DFT-LDA predicts that IrCu2Al6 [P2/m, monoclinic] (4 GPa) has a density of electronic states g(E) within roughly 0.2 eV on either side of the Fermi level of 0.322 states/eV per atom.